Simulation summary

Within r²SCAN+rVV10, (001)-oriented polar orthorhombic Hf$_{0.5}$Zr$_{0.5}$O$_2$ (space group Pca2_1) between short-circuited titanium-terminated TiN(111) electrodes (t = 8 cation planes, cation-ordered alloy, rock-salt TiN strained to lattice-match the film, sharp single-domain model, P measured from the cubic fluorite phase, Mo substituted for the electrode metal in its first plane at the top interface, P directed toward the top interface) (remark: not checked against measurements; the reference film became distorted at an interface) is found to have a shift of the top interface's electron barrier from the unmodified interface's of 1.56 eV.

Within ωB97M-V/C-PCM//B3LYP-D4, the hydrolysis of the Si–C bond of Si(CH$_3$)(OH)$_2$-CH$_3$ (a low-k organosilicate cluster model) in aqueous solution (3 additional explicit water molecules, pure water, direct pathway without an adduct, not the lowest path found) (remark: this method missed its lab check) is found to have a Gibbs energy barrier at 25 °C (largest rise from the reactants or any minimum reached first) of 232.7 kJ/mol.

An O atom (bonded to 1 In, 1 Ga and 2 Zn; 3.52 Å from the defect) at interstitial H (charge -1; as a hydroxyl; nearest metals Ga at 2.4 Å, Zn at 2.4 Å, In at 2.5 Å, In at 2.8 Å and Ga at 3.3 Å) in amorphous InGaZnO4 (cooled at 3 K/ps) was studied in r2SCAN (remark: such values missed their lab check; a learned potential made the glass; it may ionize in a larger cell; metals trap two of the electrons, and in HSE06 such forms are almost never as stable as charge +1; includes a lasting rearrangement of the glass), where its quadrupole coupling C_Q of ¹⁷O equals -2.97 MHz and its field-gradient asymmetry η equals 0.89.

the bimolecular gas-phase exchange RuOF$_4$ + Al(C$_2$H$_5$)$_3$ → RuO(C$_2$H$_5$)F$_3$ + Al(C$_2$H$_5$)$_2$F was studied in PBE0-D3(BJ)//ωB97X-D3(BJ) (remark: not checked against measurements), where its reaction enthalpy at 298 K equals -260.6 kJ/mol.

Within PBE0-D3(BJ)/SMD//B3LYP-D4 with 12 explicit outer waters, the equilibrium [Y(H$_2$O)$_8$]³⁺ + C$_{10}$H$_{12}$N$_2$O$_8$⁴⁻ ⇌ [Y(C$_{10}$H$_{12}$N$_2$O$_8$)(H$_2$O)$_2$]⁻ + 6 H$_2$O in aqueous solution (ligand, in any protonation state: ethylenediaminetetraacetate) (remark: the same calculation in ωB97M-V/SMD missed its lab check; the method's mean absolute error on like measurements is 3.3 log units) is found to have a log10 of the binding constant at 25 °C of 38.7.

S migration by the interstitial mechanism in ZrN (Fm-3m) (at rest S takes a site of N and pushes that atom out) was studied in r²SCAN+rVV10 on rescaled r²SCAN geometries (remark: not checked against measurements; the lowest interstitial has a host atom off its site, which may take a high barrier to reach; in the undisturbed crystal it would dissolve less, bind to vacancies much more strongly and perhaps move faster; the small cell strains the interstitial, raising its energy; the small cell strains the saddle, raising its energy; a lower path may have been missed), where its migration barrier for diffusion in three dimensions (without zero-point energy) equals 3.46 eV and its migration barrier for diffusion in three dimensions (with zero-point energy from r2SCAN) equals 3.45 eV.

Within (RPA+rSE)@PBEsol//r²SCAN+rVV10, the reaction O(surface) + 2 HF(g) → 2 F(surface) + H2O(g) on initially clean rutile SnO$_2$(110) with 1.6 O atoms per nm² each replaced by 2 F atoms (A = 1.29 nm² per surface cell) (remark: not checked against measurements; sensitive to the slab's thickness) is found to have a mean reaction energy (from zero up to this coverage) of -1.98 eV.

Within PBEsol ΔSCF on r²SCAN+rVV10 geometries, a C atom (in COS; bonded to O and S, and to O of the surface) of reacted COS (turned into CHO2S (with OH from the slab, on Hf)) on monoclinic HfO$_2$($\bar{1}$11) hydroxylated to 2.3 bridged and 2.3 terminal OH groups/nm² (surface coverage 0.76 nm⁻²) (remark: its lab check passed, but had no case like this; other products may be lower; less sure, as electrons probably drifted into a level that the hole pulls down) is found to have a core-level C 1s binding energy (from the vacuum level of the adsorbate-free surface, calibrated to one measured line) of 293.98 eV.